rhombohedral Ba₄Pd₄Li₃CdZn₄ (space group R3m, no. 160) / r2SCAN / crystal density 5.681 g cm⁻³ / mean nearest-neighbour (NN) spacing 2.744 Å / lattice parameter a 9.041 Å / cell length c 16.97 Å / avg. NN distance at the Cd site (6 neighbors) 2.793 Å
Pt5Au (space group P4/mmm) / vdW-DF-cx / volume 15.5 Å^3/atom
trigonal TaNbInB (space group P-3m1, no. 164) / MACE-MPA-0 (machine-learned potential) / incompressibility 147 GPa
tetragonal Au₅Cu₃ (space group I4mm, no. 107), at 8 GPa / BLYP / DOS within ~0.2 eV of E_F 0.263 states/eV per atom
monoclinic PdNb₂S₆ (space group C2/m, no. 12), -2% uniaxial strain along [010] / r²SCAN+D3(BJ) / longest Pd–X distance (X = first-shell neighbor) 2.340 Å / mean ε_trans 0.401 %
monoclinic Pt₂RuNiSi₄ (space group Pm, no. 6) / MACE-MPA-0 (machine-learned potential) / Hill-averaged shear modulus G_H 80.26 GPa / isotropic Young's modulus in the Voigt–Reuss–Hill (VRH) scheme 211.0 GPa / Poisson's ratio (Hill) 0.314 / speed of sound (longitudinal, polycrystalline) 5.531 km s⁻¹ / transverse acoustic velocity v_T in polycrystalline form 2.878 km s⁻¹ / Debye temperature (elastic) 396.1 K
NbCu4 (space group R-3m) / HSE06 / formation enthalpy 0.15 eV per atom
tetragonal Ta₄CoFe₃ (space group I4/mmm, no. 139) / PBEsol / DOS within ~0.4 eV of E_F 0.906 states/eV per atom / spin polarisation in the vicinity of the Fermi level 35.70 % / largest atomic spin magnetic moment 1.178 Bohr magnetons
rhombohedral GeSiC₂ (space group R3m, no. 160) / r²SCAN+rVV10 / theoretical E_gap 0.00 eV
orthorhombic C₃H₅Cl₅NNb (space group Pna2₁, no. 33) / LDA / theoretical minimum vertical band gap 2.317 eV
monoclinic Rh₃ReAs₄ (space group Pm, no. 6) / r²SCAN+SOC / DOS within ~0.2 eV of E_F 0.480 states/eV per atom
tetragonal Mn₂Zr₂CSi₂ (space group I4/mmm, no. 139) / r2SCAN / net spin moment 0.88 μB per atom